When trigonal In<sub>3</sub>SbBi<sub>2</sub> in P3m1, trigonal is calculated with WC, the calculated energy gap is 0.00 eV.
When orthorhombic GaAlPAs in Pmm2, orthorhombic (-2.4% uniaxial deformation along [010]) is calculated with DFT-PBEsol, the calculated energy gap is 0.91 eV.
When MgSn2O4 in Imma is calculated with RPBE, the calculated energy gap is 0.84 eV.
We ran WC on trigonal Nb<sub>2</sub>VN<sub>3</sub> in P-3m1, trigonal (pressurized to 1.5 GPa) and found that its calculated energy gap is 0.00 eV.
We ran DFT-PBEsol on orthorhombic HfWSbP in Imm2, orthorhombic (+2.4% (001) biaxial strain, out-of-plane dimension fixed) and found that its calculated energy gap is 0.00 eV.
When tetragonal ordered Sn<sub>0.5</sub>Si<sub>0.5</sub>O<sub>2</sub> in I4<sub>1</sub>/a, tetragonal is calculated with DFT-PBE, the calculated energy gap is 1.74 eV.
We ran DFT-PBE on monoclinic Ni<sub>4</sub>SiV<sub>3</sub> in Pm, monoclinic and found that its calculated energy gap is 0.00 eV.
We ran PBE0 on half-Heusler titanium cobalt antimonide in F-43m, cubic (+2.4% axial strain along [110] at fixed cross-section) and found that its calculated energy gap is 2.06 eV.
When cubic PtFeNiAl in F-43m, cubic is calculated with DFT-PBEsol, the calculated energy gap is 0.00 eV.
When orthorhombic Hg<sub>5</sub>SSe<sub>2</sub>Te<sub>2</sub> in Imm2, orthorhombic is calculated with PBE0 (remark: doubtful: the k-points may have missed a band edge, or a crossing of bands), the calculated energy gap is 0.29 eV.
When monoclinic RbSbO<sub>2</sub> in C2/c, monoclinic (at the lattice parameters of CsSbO<sub>2</sub>) is calculated with DFT-PBEsol, the calculated energy gap is 2.23 eV.
When rhombohedral ZrSnGeSi<sub>3</sub>N<sub>8</sub> in R3m, rhombohedral (-1.2% uniaxial deformation along [0001]) is calculated with PBE0@PBE, the calculated energy gap is 2.98 eV.
We ran DFT-r2SCAN on TiTaSiGe in Pmm2 (-1% uniaxial strain along [010]) and found that its calculated energy gap is 0.00 eV.
We ran DFT (LDA) on orthorhombic Sc<sub>2</sub>ZrAs<sub>2</sub>S<sub>2</sub> in Pmmm, orthorhombic and found that its calculated energy gap is 0.00 eV.
When cubic ordered Mg<sub>0.75</sub>Zn<sub>0.25</sub>O in Pm-3m, cubic is calculated with GW (G₀W₀@PBE), the calculated energy gap is 4.22 eV.
When an ultrathin sheet of H<sub>4</sub>MgCdO<sub>4</sub> (+2% in-plane biaxial strain) is calculated with DFT-r2SCAN, the calculated energy gap is 3.25 eV.
When BaAl2HfO6 in R32 (at 4 GPa) is calculated with HSE06@PBE, the calculated energy gap is 5.04 eV.
When A-type Y2O3 in P-3m1 (+1.5% shear strain between [11-20] and [0001]) is calculated with DFT (LDA), the calculated energy gap is 4.11 eV. Experiment gives unstrained Y2O3 (cubic, Ia-3) a band gap of 5.6 eV.
When an ultrathin sheet of Sb<sub>2</sub>Ge<sub>3</sub>O<sub>9</sub> (uniaxial strain of +1% in the sheet plane, transverse to the shortest primitive vector) is calculated with DFT (LDA), the calculated energy gap is 4.08 eV.
When SnGeSi4N8 in Pm is calculated with DFT-PBE, the calculated energy gap is 2.60 eV.
When trigonal AlBNP in P3m1, trigonal is calculated with GW (G₀W₀@PBEsol), the calculated energy gap is 2.08 eV.
When BaAlGeH in P3m1 is calculated with PBE0@PBE, the calculated energy gap is 1.69 eV.
When cubic ordered Si<sub>0.125</sub>Ge<sub>0.875</sub> in P-43m, cubic is calculated with DFT-PBEsol, the calculated energy gap is 0.17 eV.
We ran DFT-PBE on tetragonal ordered Li<sub>0.8</sub>Na<sub>0.2</sub>F in I4/mmm, tetragonal (at the lattice parameters of Li<sub>4</sub>AgF<sub>5</sub>) and found that its calculated energy gap is 6.91 eV.